Relaxed structures from a DFT study of Ta on Mg's site in MgZn3Se4 (P-43m)

They can include metastable forms and reference structures, such as a clean host or a free molecule. Learned potentials proposed many of the starting structures, and made any amorphous part.

A periodic cell (Mg5Se24TaZn18, charge -2, net moment 3 μB), relaxed in DD-RSH-CAM:
48
Lattice="-5.7376 -5.7376 5.7376 -5.7376 5.7376 5.7376 -5.7376 0 -11.4751" pbc="T T T"
Se -7.177 1.541 -7.212
Zn -9.208 -3.505 -6.251
Mg -11.383 0.03 -5.823
Zn -8.62 2.917 -5.752
Mg -5.877 -0.042 -5.723
Se -12.807 -1.53 -4.392
Se -7.317 -1.542 -4.343
Se -10 1.504 -4.281
Se -9.906 -4.349 -4.007
Zn -14.205 -0.065 -2.965
Zn -3.073 -0.062 -2.959
Zn -11.475 2.985 -2.959
Zn -5.852 -2.802 -2.878
Zn -8.547 -0.009 -2.921
Zn -11.385 -2.83 -2.816
Se -12.839 1.458 -1.568
Se -15.703 -1.379 -1.476
Se -7.194 1.477 -1.451
Se -4.364 -1.462 -1.43
Se -9.991 -1.367 -1.412
Se -10.045 4.25 -1.377
Se -7.181 -4.231 -1.345
Mg -11.488 0.067 0.029
Zn -8.619 2.836 0.039
Zn -8.581 -2.754 0.087
Mg -5.803 -0.009 0.078
Se -1.31 -1.267 1.302
Se -10.116 -4.255 1.367
Se -4.301 1.544 1.418
Se -12.939 -1.424 1.485
Se -10.041 1.492 1.528
Se -7.219 4.292 1.475
Se -7.13 -1.504 1.57
Zn -2.777 0.111 2.747
Zn -8.549 -0.001 2.829
Zn -11.471 -2.856 2.868
Zn -5.706 2.925 2.913
Zn -14.268 -0.06 3.068
Zn -5.21 -3.489 3.445
Se -7.498 -4.277 4.109
Se -4.156 -1.265 4.156
Se -10.063 -1.377 4.26
Se -7.185 1.509 4.276
Ta -5.602 -5.308 5.524
Zn -8.659 -2.817 5.675
Zn -8.525 2.998 5.726
Mg -11.462 0.048 5.809
Se -9.853 1.445 7.116

A periodic cell (Mg5Se24TaZn18, charge -3), relaxed in DD-RSH-CAM:
48
Lattice="-5.7376 -5.7376 5.7376 -5.7376 5.7376 5.7376 -5.7376 0 -11.4751" pbc="T T T"
Zn -8.512 -0.017 -8.651
Se -7.244 1.425 -7.097
Zn -9.328 -3.576 -6.488
Mg -11.376 0.026 -5.657
Mg -5.694 0.036 -5.653
Zn -8.623 2.922 -5.75
Ta -10.936 -5.199 -5.191
Se -7.153 -1.409 -4.265
Se -12.782 4.382 -4.342
Se -9.928 1.492 -4.204
Se -9.603 -3.816 -3.841
Zn -12.242 -3.57 -3.592
Zn -9.307 5.002 -3.551
Zn -11.478 2.892 -2.88
Zn -5.81 -2.763 -2.776
Zn -8.526 -0.065 -2.786
Zn -14.378 -0.023 -2.791
Zn -2.779 0.048 -2.805
Se -12.841 1.418 -1.503
Se -7.174 -4.267 -1.442
Se -10.034 -1.404 -1.436
Se -4.214 -1.401 -1.396
Se -7.12 1.497 -1.397
Se -15.83 -1.344 -1.327
Se -10.033 4.2 -1.321
Zn -8.556 -2.78 -0.107
Mg -11.382 0.052 0.052
Mg -5.665 0.054 0.074
Zn -8.549 2.868 0.075
Se -12.807 -1.514 1.439
Se -9.883 -4.24 1.477
Se -7.199 -1.387 1.474
Se -4.204 1.551 1.49
Se -7.12 4.319 1.493
Se -9.988 1.544 1.572
Zn -11.404 -2.894 2.866
Zn -5.809 -2.843 2.896
Zn -8.575 0.063 2.915
Zn -5.673 2.933 2.951
Se -4.317 -1.348 4.178
Se -10.021 -1.404 4.279
Se -7.135 1.488 4.342
Se -7.07 -4.335 4.385
Zn -8.559 -2.846 5.642
Mg -11.452 0.118 5.753
Zn -8.523 2.941 5.807
Se -7.289 -1.341 7.132
Se -9.979 1.536 7.257

A periodic cell (Mg5Se24TaZn18, charge -1), relaxed in DD-RSH-CAM with forces of up to 0.12 eV/Å left:
48
Lattice="-5.7376 -5.7376 5.7376 -5.7376 5.7376 5.7376 -5.7376 0 -11.4751" pbc="T T T"
Se -7.18 1.538 -7.197
Zn -9.128 -3.31 -6.145
Mg -5.857 -0.033 -5.692
Zn -8.621 2.904 -5.737
Se -7.348 -1.56 -4.379
Se -12.793 -1.507 -4.403
Se -10.01 1.503 -4.287
Se -9.97 -4.334 -4.047
Zn -14.177 -0.015 -3.02
Zn -5.864 -2.814 -2.903
Zn -3.033 -0.088 -2.925
Zn -8.554 -0.018 -2.926
Zn -5.735 2.861 -2.855
Zn -11.47 2.966 -2.942
Zn -11.438 -2.785 -2.793
Se -12.867 1.479 -1.567
Se -15.681 -1.341 -1.511
Se -7.228 -4.24 -1.398
Se -4.386 -1.465 -1.435
Se -9.992 -1.378 -1.414
Se -7.203 1.46 -1.449
Se -10.055 4.263 -1.383
Mg -11.487 0.077 0.01
Zn -8.625 2.833 0.028
Zn -8.581 -2.767 0.092
Mg -5.819 -0.021 0.099
Se -1.3 -1.262 1.285
Se -10.075 -4.275 1.419
Se -4.306 1.55 1.44
Se -12.925 -1.436 1.47
Se -10.041 1.489 1.516
Se -7.212 4.3 1.461
Se -7.122 -1.544 1.588
Zn -8.552 -0.019 2.802
Zn -2.759 0.121 2.753
Zn -5.745 2.912 2.9
Zn -14.28 -0.096 3.029
Zn -5.098 -3.576 3.497
Se -4.183 -1.268 4.119
Se -7.444 -4.31 4.235
Se -10.058 -1.388 4.255
Se -7.203 1.509 4.265
Ta -5.554 -5.361 5.526
Mg -5.649 0.05 5.628
Zn -8.688 -2.779 5.724
Zn -8.545 2.99 5.706
Mg -11.483 0.06 5.762
Se -9.881 1.458 7.093

A periodic cell (Mg5Se24TaZn18, charge -1, net moment 2 μB), relaxed in DD-RSH-CAM with forces of up to 0.15 eV/Å left:
48
Lattice="-5.7376 -5.7376 5.7376 -5.7376 5.7376 5.7376 -5.7376 0 -11.4751" pbc="T T T"
Se -7.108 -1.289 -10.101
Zn -8.568 0.044 -8.614
Se -9.991 -1.449 -7.214
Se -7.222 1.481 -7.1
Zn -8.696 -2.913 -5.696
Mg -5.748 0.005 -5.702
Zn -8.662 2.924 -5.568
Se -10.175 -4.357 -4.363
Se -7.235 -1.474 -4.271
Se -12.918 -1.389 -4.288
Se -10.054 1.436 -4.205
Zn -11.535 -2.905 -2.883
Zn -5.753 -2.862 -2.868
Zn -11.514 2.973 -2.919
Zn -8.632 -0.029 -2.833
Zn -2.804 0.052 -2.787
Se -7.232 -4.266 -1.474
Se -4.284 -1.442 -1.483
Se -10.034 4.32 -1.465
Se -10.044 -1.499 -1.441
Se -7.211 1.45 -1.444
Se -12.911 1.548 -1.445
Ta -16.797 -0.407 -0.4
Zn -8.622 -2.871 0.031
Mg -11.491 0.011 -0.02
Mg -5.761 -0.042 0.01
Zn -8.642 2.887 -0.03
Se -4.335 1.437 1.448
Se -7.251 4.322 1.415
Se -10.005 -4.282 1.513
Se -7.212 -1.483 1.509
Se -12.892 -1.423 1.524
Se -10.026 1.464 1.457
Zn -14.42 0.051 2.806
Zn -5.884 2.846 2.813
Zn -11.456 -2.86 2.918
Zn -8.638 -0.006 2.891
Zn -5.769 -2.912 2.965
Se -10.006 -1.465 4.338
Se -7.247 1.457 4.305
Se -7.098 -4.363 4.445
Mg -11.479 0.04 5.734
Mg -5.708 0.009 5.709
Zn -8.569 -2.896 5.79
Zn -8.556 2.99 5.763
Se -10.038 1.57 7.147
Zn -8.586 0.192 8.556
Se -9.69 -1.75 9.634

A periodic cell (Mg5Se24TaZn18, charge -2, net moment 1 μB), relaxed in DD-RSH-CAM:
48
Lattice="-5.7376 -5.7376 5.7376 -5.7376 5.7376 5.7376 -5.7376 0 -11.4751" pbc="T T T"
Zn -8.519 0.001 -8.641
Se -7.247 1.475 -7.113
Zn -9.386 -3.551 -6.494
Mg -11.411 0.031 -5.677
Mg -5.759 0.011 -5.665
Zn -8.669 2.906 -5.731
Ta -11.002 -5.239 -5.261
Se -12.796 4.393 -4.375
Se -7.225 -1.469 -4.308
Se -9.945 1.464 -4.213
Se -9.571 -4.04 -3.809
Zn -12.246 -3.555 -3.647
Zn -5.791 -2.765 -2.87
Zn -11.451 2.906 -2.924
Zn -8.543 -0.095 -2.795
Zn -14.354 0.004 -2.769
Zn -2.794 0.025 -2.796
Se -10.085 -1.471 -1.509
Se -12.847 1.495 -1.498
Se -7.093 -4.271 -1.355
Se -4.249 -1.436 -1.416
Se -7.153 1.489 -1.426
Se -10.012 4.253 -1.383
Se -15.854 -1.342 -1.332
Zn -8.66 -2.79 -0.087
Mg -11.401 0.026 -0.024
Mg -5.685 0.049 0.045
Zn -8.58 2.862 0.051
Se -12.863 -1.484 1.437
Se -7.23 -1.41 1.422
Se -9.927 -4.281 1.47
Se -10.016 1.509 1.517
Se -4.213 1.538 1.466
Se -7.15 4.289 1.493
Zn -11.434 -2.905 2.837
Zn -5.84 -2.827 2.873
Zn -8.585 0.05 2.877
Zn -5.683 2.901 2.935
Zn -14.171 -0.162 3.028
Se -10.032 -1.422 4.238
Se -4.348 -1.333 4.16
Se -7.161 1.475 4.312
Se -7.084 -4.332 4.366
Zn -8.576 -2.843 5.625
Mg -11.378 0.027 5.828
Zn -8.538 2.917 5.78
Se -7.312 -1.331 7.122
Se -9.975 1.542 7.274

A periodic cell (Mg5Se24TaZn18, charge -1, net moment 2 μB), relaxed in HSE06:
48
Lattice="-5.7376 -5.7376 5.7376 -5.7376 5.7376 5.7376 -5.7376 0 -11.4751" pbc="T T T"
Se -7.199 1.542 -7.19
Zn -9.14 -3.417 -6.194
Ta -11.264 -5.395 -5.933
Mg -5.849 -0.029 -5.682
Zn -8.621 2.9 -5.717
Se -7.33 -1.552 -4.348
Se -10.006 1.499 -4.277
Se -9.967 -4.282 -4.027
Zn -14.182 -0.005 -3.018
Zn -5.846 -2.799 -2.899
Zn -3.019 -0.061 -2.916
Zn -8.544 -0.02 -2.921
Zn -11.461 2.968 -2.942
Zn -11.467 -2.779 -2.78
Se -12.851 1.469 -1.57
Se -7.21 1.484 -1.462
Se -7.22 -4.232 -1.408
Se -4.36 -1.459 -1.442
Se -9.989 -1.392 -1.435
Se -10.047 4.271 -1.4
Mg -11.468 0.063 0.017
Zn -8.627 2.845 0.019
Zn -8.583 -2.764 0.077
Mg -5.828 -0.017 0.075
Se -1.32 -1.276 1.307
Se -10.062 -4.253 1.429
Se -4.306 1.542 1.438
Se -12.939 -1.429 1.479
Se -10.036 1.508 1.514
Se -7.226 4.301 1.462
Se -7.157 -1.521 1.563
Zn -8.562 -0.011 2.796
Zn -2.787 0.118 2.763
Zn -11.473 -2.863 2.882
Zn -5.761 2.898 2.878
Zn -14.287 -0.071 3.022
Zn -5.108 -3.569 3.525
Se -4.167 -1.295 4.141
Se -7.417 -4.275 4.208
Se -10.04 -1.397 4.249
Se -7.207 1.504 4.264
Mg -5.654 0.033 5.642
Zn -8.68 -2.802 5.713
Zn -8.553 2.981 5.702
Mg -11.475 0.053 5.764
Se -7.091 -1.51 7.086
Se -9.883 1.467 7.119
Se -9.935 -1.381 9.936
